First-principles data

Crystal, Symmetry, Theory, Result
Pb₂SnS₂Se, "Cm, #8", PBE, lattice constant a 7.415 Å; lattice constant b 4.260 Å; lattice constant c 10.45 Å; density 6.806 g/cm³; mean distance to the nearest neighbour 2.878 Å; β of the conventional cell 90.26 °
ScCuSi, "P31m, #157", PBEsol, lattice constant a 6.329 Å; lattice constant c 3.910 Å